crystal & space group & method & result \\
\hline
monoclinic Ti2Mn4Ga3C3 & No. 15 & DFT-r2SCAN & heat of formation -0.4 eV per atom \\
orthorhombic CrSbF4 & No. 31 & r2SCAN+U & F 2p orbital occupancy per atom 5.6; DOS-weighted average of E − E_VBM over occupied F 2p states -5.97 eV \\
FrLiF2 & C2/c & DFT-r2SCAN & hull distance 0.0 meV atom⁻¹; ρ_calc 5.93 g/cc; energy of formation including the spin-orbit interaction -2.970 eV per atom \\
C3H11N6O3PS2 & P-1 & r2SCAN+rVV10 & rate of change of the band gap with pressure -54.0 meV/GPa; calculated band gap volume deformation potential 0.85 eV; calculated dE_g^dir/d ln V 0.84 eV; inverse volume compressibility 15.8 GPa \\
monoclinic C13H14Co & No. 7 & r2SCAN+rVV10 & rate of change of the band gap with pressure -14.0 meV/GPa; calculated band gap volume deformation potential 0.18 eV; calculated dE_g^dir/d ln V 0.18 eV; inverse volume compressibility 12.9 GPa \\
rhombohedral Cs4Pm3YS8 & No. 166 & r2SCAN+rVV10 & effective mass of holes in the a–b plane 0.72 mₑ; hole effective mass along [001] 4.1 mₑ \\
orthorhombic Lu3Ga5 & No. 62 & DFT-r2SCAN & PDOS(EF) of lutetium 5d orbitals per eV per atom of Lu 0.61; PDOS(EF) of lutetium 4f orbitals per eV per atom of Lu 0.004; PDOS(EF) of gallium 4s orbitals per eV per atom of Ga 0.030; PDOS(EF) of gallium 4p orbitals per eV per atom of Ga 0.30 \\
rhombohedral LaYSbTe & No. 160 & r2SCAN+rVV10 & modulus of rigidity 34.5 GPa; modulus of elasticity 87.2 GPa; lateral contraction ratio ν 0.27; ρ_calc 6.25 g/cc; inverse volume compressibility 62.2 GPa; universal anisotropy factor AU 2.0 \\
tetragonal Mg4In & No. 87 & DFT-r2SCAN & PDOS(EF) of indium 5s orbitals per eV per atom of In 0.067; PDOS(EF) of indium 5p orbitals per eV per atom of In 0.50 \\
orthorhombic Nb2Sb2S7 & No. 44 & r2SCAN+rVV10 & minimum niobium–sulfur bond distance d_min 2.40 Å; minimum antimony–sulfur bond distance d_min 2.48 Å \\
MnCrTeO6 & C2/c & r2SCAN+U & VB effective density of states at 300 K 3.2e+20 per cm³; splitting between the top valence band and the next same-spin band 0.01 eV; energy separation between the spin-up and spin-down valence-band maxima 0.97 eV \\
rhombohedral KIrS2 & No. 166 & DFT-r2SCAN & heat of formation -0.9 eV per atom \\
C15H12Br2N2 & P-1 & r2SCAN+rVV10 shifted to the HSE06 gap & threshold energy for direct absorption of 1 per micrometer 4.16 eV; calculated optical absorption onset relative to Eg 0.16 eV; threshold energy for direct absorption of 10 per micrometer 4.75 eV; α_dir(589 nm) 0.00 per μm; η_max of an ideal 0.5 μm thick solar cell (direct transitions only) 0.0 % \\
orthorhombic Pt2CuZn8 & No. 71 & DFT-r2SCAN & stiffness coefficient c11 191 GPa; stiffness coefficient c12 101 GPa; stiffness coefficient c13 134 GPa; stiffness coefficient c22 115 GPa; stiffness coefficient c23 106 GPa; stiffness coefficient c33 147 GPa \\
triclinic Hg2OsF8 & No. 2 & DFT-r2SCAN & average Bader volume of Hg 18.8 Å³; average Bader volume of Os 11.8 Å³; average Bader volume of F 13.8 Å³ \\
orthorhombic ordered Ba1.5Ca1.5Ag2 & No. 38 & DFT-r2SCAN & width of the energy range where the principal components of Re ε differ in sign 0.00 eV; mean imaginary dielectric constant ε₂ due to interband transitions at wavelengths of 800 to 2500 nm 35 \\
monoclinic Pd2TiTe6 & No. 12 & r2SCAN+rVV10 & minimum palladium–tellurium bond distance d_min 2.67 Å; minimum titanium–tellurium bond distance d_min 2.76 Å \\
monoclinic NaLi2ZnF6 & No. 15 & DFT-r2SCAN & EFG tensor eigenvalue Vzz for Na 0.89 ×10²¹ V/m²; η of the EFG at Na 0.15; unsigned quadrupole coupling constant (QCC) of Na 2.24 MHz; highest ν_NQR(Na) 1.13 MHz; EFG tensor eigenvalue Vzz for Li 0.096 ×10²¹ V/m²; η of the EFG at Li 0.28 \\
rhombohedral chromium diselenide & No. 160 & r2SCAN+rVV10 & splitting between the top valence band and the next same-spin band 0.05 eV \\
tetragonal Y2PdIn & No. 123 & DFT-r2SCAN & λ at the reflectance dip 470 nm; minimum reflectance of the dip 36 % \\
tetragonal La2PdAu3Ge4 & No. 115 & DFT-r2SCAN & average Bader volume of La 22.2 Å³; average Bader volume of Pd 20.0 Å³; average Bader volume of Au 23.7 Å³; average Bader volume of Ge 17.8 Å³ \\
monoclinic Mn3Al4Cr2O12 & No. 12 & r2SCAN+U & average volume per atom 10 Å3/atom \\
monoclinic ordered AgTe0.5S0.5 & No. 8 & r2SCAN+rVV10 & minimum silver–sulfur bond distance d_min 2.43 Å; minimum tellurium–sulfur bond distance d_min 2.48 Å \\
tetragonal Mg2HfSn & No. 123 & DFT-r2SCAN & absorptive part of the interband relative permittivity at 0.5 eV 23; absorptive part of the interband relative permittivity at 0.75 eV 19; absorptive part of the interband relative permittivity at 1 eV 18; absorptive part of the interband relative permittivity at 1.25 eV 18; absorptive part of the interband relative permittivity at 1.5 eV 21; absorptive part of the interband relative permittivity at 2 eV 17 \\